Computed values

Q: What does r2SCAN+rVV10 give for SnInTe2 in R-3m?
A: The Drude plasma frequency is 4.70 eV, the √⟨v_F²⟩ is 7.94 ×10⁵ m/s, the figure of merit ρ0λ is 19.0 ×10⁻¹⁶ Ω m², the ωp,min is 4.59 eV, the Drude plasma energy (maximum over directions) is 4.91 eV and the figure of merit ρλ along the optimal transport axis is 17.5 ×10⁻¹⁶ Ω m².

Task: estimate the r2SCAN meta-GGA result for ZrTi2B6 in P6/mmm.
Answer: formation energy from the elements -1.06 eV per atom

Task: estimate the r2SCAN meta-GGA result for L12 Ag3Mg.
Answer: Fermi-level density of states 0.28 per eV per atom

Task: estimate the r2SCAN+rVV10 result for Bi2TeSI2 in Pm.
Answer: me* 0.33 m_0

Task: estimate the r2SCAN meta-GGA result for RhCoSb6 in C2/m.
Answer: average Bader volume of Co 13.9 Å³, average Bader volume of Rh 19.6 Å³ and average Bader volume of Sb 26.5 Å³

Q: What does r2SCAN meta-GGA give for AuPd2Sc in P4/mmm?
A: The G-modulus is 64.7 GPa, the Young's modulus is 171 GPa, the Poisson's ratio σ is 0.32, the D_calc is 11.6 g cm⁻³, the B is 159 GPa and the AU is 0.44.

Q: What does r2SCAN+rVV10 give for NpCdCsS3 in Cmcm?
A: The me* is 1.20 m_0.

Task: estimate the r2SCAN meta-GGA result for CuPt4Mg3 in P4/mmm.
Answer: number of electrons in occupied 5d states per Pt atom 9.3, occupied Pt 5d band centre relative to EF -3.09 eV, number of electrons in occupied 3d states per Cu atom 9.8 and occupied Cu 3d band centre relative to EF -2.29 eV